DFT results

Compound, System, Functional, "Shortest interfacial O-Hf bond, adsorbate O to substrate Hf [Å]", "Shortest hydrogen bond donated by surface O-H groups, H···O distance [Å]", Maximum change in Ru–O bond length upon adsorption [Å]
"RuO4-adsorbed hydroxylated m-HfO2 (001) surface, 7.6 bridging OH groups/nm²", "coverage 0.95 per nm², intact", r²SCAN+rVV10, 2.38, 1.85, 0.041